Computed values

tetragonal WCeSr2S6 (P4/mmm) by GGA-PBEsol → spin polarization near the Fermi level -0.49 %